Calculated properties

When the (-221) surface of Ca7In2O10 (P-1) is calculated with DFT (r2SCAN), the surface energy is 0.81 J/m².

When Cs5SbO5 (Pna21) is calculated with DFT (r2SCAN), the magnetic moment is 0.00 μB per atom.

When Cs3KRa4Bi4Te4O24 (P-42m) is calculated with DFT-PBEsol, the density is 8.08 g/cm³.

We ran r²SCAN+rVV10 on RbCu2NbSe2S2 (Ama2) and found that its volume is 24.6 Å³ per atom.

When a neutral O vacancy in Hf3ZrO8 (P-42m) is calculated with DFT (r2SCAN), the change of the net moment by a vacancy is 0.00 μB.

When CaBe2As2 (P-3m1) is calculated with r²SCANh, the volume is 17.6 Å³ per atom.

We ran DFT (r2SCAN) on the (211) surface of Zn15SnS16 (I-43m) (remark: may be polar) and found that its surface energy is 0.59 J/m².

When Ta4V2Re4O29 (R32) is calculated with G0W0@r²SCAN, the calculated band gap by G0W0 is 2.20 eV.

When a (100) slab of MnGeF8 (C2/m) is calculated with HSE06, as a correction to r²SCAN+rVV10, the ionisation energy by HSE06 is 11.69 eV and the electron affinity by HSE06 at the most stable face is 7.89 eV.

We ran r²SCAN+rVV10 on Ba2MgH6 (P-3m1) and found that its bulk modulus is 38 GPa.

We ran hybrid DFT (HSE06) on Mg2CdTe3 (Cmc21) and found that its calculated least direct gap is 2.64 eV and its calculated band gap with spin-orbit coupling is 2.37 eV.

When a neutral Cu vacancy in Rb6Cu3Mn2TaSe4S8 (Fddd) (Cu-rich) is calculated with DFT (r2SCAN), the formation energy is 1.70 eV.

When NaZrNTe (P4/nmm) is calculated with HSEsol, the calculated band gap is 0.20 eV.

We ran PET-MAD, on structures that it relaxed and DFT didn't on a (001) slab of Nb7Ir22Zn7 (C2/m) (remark: on (001), nearest to Zn) and found that its barrier to splitting gaseous H2 by a learned potential, which relaxed the structures is 0.86 eV and its transition-state energy for splitting H2 by a learned potential, which relaxed the structures is 0.86 eV.

We ran DFT (r2SCAN) on Cs3ErAs2 (Ia-3) and found that its volume is 38.8 Å³ per atom.

We ran r²SCAN+rVV10 on InSbO2F4 (P2/c) and found that its magnetic moment is 0.00 μB per atom.